[DFT-PBEsol] zirconium monosulfide (ZrS) in #129, Mg on the Zr site, 1-in-16 replacement: DOS within ~0.4 eV of E_F = 0.560 states/eV per atom
[DFT-HSE06] La5Pb3S in P63/mcm, neutral S vacancy, 36-atom cell: DOS within ~0.4 eV of E_F = 0.543 states/eV per atom
[rev-vdW-DF2] Al4Ba2CuGa3 in #115: DOS within ~0.4 eV of E_F = 0.373 states/eV per atom
[OFR2] Rh3Te8 in #148: DOS within ~0.4 eV of E_F = 0.338 states/eV per atom